## MoO$_4$Y [I4$_1$/amd]
MS0 results
net spin moment: 0.17 μB per atom